DFT results

compound; symmetry; system; method; calculated bandgap energy [eV]
Ti2CoNiSi2; R3m, #160; (0001)-plane biaxial strain: +1%; HSE06 hybrid DFT; 0.0